Computed values

We ran r²SCAN on O12 Y4 Zr3 (No. 2) and found that its formation enthalpy is -3.84 eV per atom.